Simulation summary

According to r2SCAN+rVV10//rev-vdW-DF2, the reaction AlH(CH3)2Cl* + Cu* → Al(CH3)2Cl* + CuH* on Al-terminated θ-CuAl2(001) (remark: the same calculation in rev-vdW-DF2 missed its lab check; an adsorbate has partly split; the surface itself rearranges) has a transition-state energy relative to the separately adsorbed reactants of 0.44 eV. According to ωB97M-V//ωB97X-D3(BJ), the gas-phase dissociation tBuCHO⁺ → (CH3)3CCO⁺ + H (parent molecule: 2,2-dimethylpropanal) (remark: not checked against measurements) has a D(0 K) of 0.82 eV. At the HSE06 on r2SCAN+rVV10 geometries level, antipolar o-ZrO$_2$ (Pbca) with Ti substituted at 6.25% of the cation sites (on a (111) polar-phase template at +2% epitaxial strain, in its own energetically favored orientation, one Zr$_{30}$Ti$_2$O$_{64}$ quasirandom configuration) (remark: not checked against measurements) shows a computed electronic band gap (counting any defect levels) of 4.5 eV. At the r2SCAN+rVV10 level, Sc-doped wurtzite AlN with Sc on 33.3% of cation sites ((0001) layer, +1% biaxial strain, one quasi-random Al$_{32}$Sc$_{16}$N$_{48}$ structure, lowest polarization-inversion path found with no constraint on the path, 48 formula units) shows a volume per cation site (TS) of 23.17 Å^3, a ratio of lattice constants c/a at the transition state of 1.497 and a computed electronic band gap (at the transition state) of 3.2 eV. At the ωB97X-D3(BJ) level, gaseous InCl3(NMe3) (name: trichloro(trimethylamine)indium) shows a Hirshfeld charge of the indium atom of 0.53 e, a Hirshfeld atomic charge of each Cl of -0.28 e and a Hirshfeld charge on the trimethylamine ligand of 0.31 e. According to HISS, N on O's site in amorphous In-Ga-Zn oxide (In:Ga:Zn = 2:1:1) (at an O site originally bonded to Ga at 1.86 Å, Ga at 1.88 Å, Zn at 2.10 Å, In at 2.14 Å, Fermi level at the conduction band minimum, against ½N2 and ½O2) (remark: a learned potential made the glass; not checked against measurements, and a related check on crystals missed; a single hole may be bound too weakly; one site in one model) has a charged-state formation energy (q = 0) of 5.27 eV. According to r2SCAN meta-GGA, decohesion between adjacent (100) planes in titanium silicide (TiSi$_2$) (space group Fddd, no. 70) (C54 phase, b < a < c, cleaved at the 0.62 Å interlayer spacing, both surfaces Si-terminated) (remark: r2SCAN probably overstates the clean faces' magnetism) has a cohesive stress at a rigid separation of 0.15 Å of 12.8 GPa, a cohesive stress at a rigid separation of 0.3 Å of 20.4 GPa, a cohesive stress at a rigid separation of 0.45 Å of 24.2 GPa, a cohesive stress at a rigid separation of 0.6 Å of 25.9 GPa, a cohesive stress at a rigid separation of 0.71 Å of 26.2 GPa and a cohesive stress at a rigid separation of 0.8 Å of 26.1 GPa. According to HSE06 hybrid DFT, an interstitial C atom (C$_{i}$) in α-quartz SiO$_2$ (minimum-energy configuration at every charge state) (remark: the supercell may bias an open shell's anisotropy; not checked against measurements) has a linear strain dependence of the formation energy under in-plane biaxial tension on (001), defect charge -1, Fermi level pinned at the valence band edge of -37 meV/%, a lowest slope of formation energy vs. tensile strain among defect orientations, uniaxial stress along [100], charge -1, Fermi level at the valence band maximum of -49 meV/% and a max. dE_f/dε over orientations (uniaxial stress ∥ [100], tensile ε > 0, q = -1, E$_F$ = E$_{VBM}$) of 12 meV/%. At the HSE06 ΔSCF on r2SCAN+rVV10 geometries level, a C atom (in C2H5S; bonded to 2 H, C and S) of reacted EtSH (split into C2H5S (on Zr) and H (on O)) on hydroxylated monoclinic ZrO2(-111), with 4.5 bridging OH per nm² (coverage 0.75 per nm²) (remark: not checked against measurements; other products may be lower) shows a core-level C 1s binding-energy shift (relative to C bonded to 2 H, C and S in gaseous EtSH) of -1.91 eV. According to rev-vdW-DF2//r2SCAN+rVV10, the reaction Mo(cht)(CO)3 → Mo(cht)(CO)3* (between the inhibitors; Mo(cht)(CO)3 = tricarbonyl(cycloheptatriene)molybdenum) at a full inhibitor layer of bis(dimethylamino)dimethylsilane (bound by SiMe2(NMe2)2 → SiC6H17N2* + ½ H2; 2.0 per nm²) on pristine Mo(110) (surface cell area 1.54 nm²) (remark: not checked against measurements; the inhibitors move aside, over an unknown barrier) has a ΔE$_{rxn}$ (separated reactants → adsorbed products) of -2.34 eV. At the HSE06 on r2SCAN geometries level, an O atom (bonded to 3 In and 1 Zn; 3.10 Å from the defect) at interstitial H (charge -1; as H on metal; nearest metals Zn at 1.6 Å, In at 1.9 Å, In at 2.9 Å, Zn at 3.1 Å and In at 3.5 Å) in non-crystalline In-Zn oxide of metal composition In:Zn = 5:1 (remark: such values missed their lab check; a learned potential made the glass; usually not the lowest form at this charge) shows a ¹⁷O quadrupole coupling C_Q (eQV_zz/h) of 1.31 MHz. According to CCSD(T)//ωB97X-D3(BJ), the gas-phase dissociative electron attachment e⁻ + HfCpF2 → HfCpF + F⁻ (remark: not checked against measurements) has a thermochemical threshold E$_{th}$(0 K) of 3.43 eV. At the r2SCAN-D4//ωB97X-D3(BJ) level, the gas-phase DI process e⁻ + RuBr$_2$(CO)$_3$ → 2e⁻ + RuBr$_2$(CO)$_2$⁺ + CO (remark: not checked against measurements; a ground state's spin is unsure) shows a thermochemical threshold E$_{th}$(0 K) of 10.38 eV. At the r2SCAN+rVV10 level, the Ru/o-Hf$_{0.5}$Zr$_{0.5}$O$_2$/Ru stack in short circuit ((111)-oriented Pca2_1 film, (0001)-oriented metal) (6 cation planes thick, ordered alloy, hcp Ru strained to fit the film, abrupt single-domain model, polarization counted from cubic fluorite, polarized from bottom to top, with one O vacancy in the outermost layer at the top interface, one per 45 Å², neutral cell) (remark: not checked against measurements) shows an uncorrected energy cost of creating a vacancy, taking O$_2$ at 0 K as the reference state of 4.13 eV, a Bader electron transfer from the defect to the bottom electrode atoms of 0.03 and a defect-induced change in total Bader electron population of the top electrode's host atoms of 0.79. At the B2GP-PLYP-D3(BJ)//ωB97X-D3(BJ) level, the gas-phase ion-pair formation e⁻ + SnH2(NHMe2) → SnH(NHMe2)⁺ + H⁻ + e⁻ (remark: not checked against measurements) shows a thermochemical threshold E$_{th}$(0 K) of 8.01 eV. According to r2SCAN+rVV10, (Mg, Mo) co-doped layered hexagonal AlN with 25% Mg and 8.33% Mo on the cation sites, layers held flat (stress-free, Al$_{32}$Mg$_{12}$Mo$_4$N$_{48}$ SQS supercell, one configuration) (remark: not checked against measurements; a structure wasn't relaxed in its final electronic state; a structure has almost no gap, so the k-mesh may be too coarse; sensitive to the k-mesh or electronic state) has an energy relative to the wurtzite-type (B4) structure of 96.2 meV per formula unit.